First-principles data

Formula & Space group & Theory & Result \\
\hline
C$_{15}$H$_{13}$MnNO$_5$ & P$\bar{1}$, No. 2 & r2SCAN+SOC & MAE density 0.0016 MJ/m³; magnetocrystalline anisotropy energy 0.0034 meV per magnetic atom \\
Fd-3m LaNi2(111) on Immm CsS(010) & - & r2SCAN+rVV10 & interfacial dipole energy 0.70 eV \\